tetragonal Nb-Pd-Al compound NbPd₁₂Al₃ in #123, zinc on the palladium site (Zn_Pd) (site 2 of 5), doped with 8.33% zinc by PBEsol => electronic density of states near the Fermi level (within about 0.4 eV) 0.231 states/eV per atom
monoclinic Zr₂ZnSi (zirconium zinc silicide) in #5, molybdenum on the zirconium site (Mo_Zr) (next to 3 Si and 4 Zn), 1 out of 14 by PBEsol => electronic density of states near the Fermi level (within about 0.4 eV) 0.635 states/eV per atom
tetragonal Co₆AlGe (cobalt aluminum germanide) in #123 by vdW-DF-C09 => electronic density of states near the Fermi level (within about 0.4 eV) 1.315 states/eV per atom, electron spin polarization in an energy window around EF -64.41 %, maximum site-projected spin moment 1.555 μB
Sr3Ta4O12 in Im-3, Zr substituting for Sr, 1 in 6 by r2SCAN+SOC => electronic density of states near the Fermi level (within about 0.4 eV) 0.276 states/eV per atom